third transition state in the aqueous cleavage of the Si-O bond of SiF3-OAl(OH)3⁻ (a cluster model of a silicate of Al) by acid hydrolysis with H3O⁺, 3 further explicit waters, etchant at 1 mol/L, associative path; at this point: Si-O breaks by B3LYP-D4/C-PCM => length of the Si–O bond to the leaving group 2.829 Å, magnitude of the unstable-mode frequency 35 1/cm
the second intermediate in the aqueous cleavage of the Si-O bond of SiF3-OSi(OH)3 (a cluster model of SiO2) by HF, 4 further explicit waters, etchant at 1 mol/L, associative path; at this point: adduct by B3LYP-D4/C-PCM => length of the Si–O bond to the leaving group 1.714 Å
the second transition state in the aqueous cleavage of the Si-O bond of Si(OH)2F-OSiH3 (a cluster model of SiO2) by HF, 1 further explicit water, etchant at 1 mol/L, associative path; at this point: 2 H transfers by B3LYP-D4/C-PCM => length of the Si–O bond to the leaving group 1.742 Å, magnitude of the unstable-mode frequency 172 1/cm
an intermediate of the gas-phase ligand exchange Ta(CH3O)5 + SiH2Cl2 → Ta(CH3O)4Cl + SiH2ClOCH3, singlet, with both the old and the new bonds by ωB97X-D3(BJ) => silicon–oxygen distance for the bond that the reaction forms 1.87 Å, Mayer bond order of the new Si–O bond made by the reaction 0.58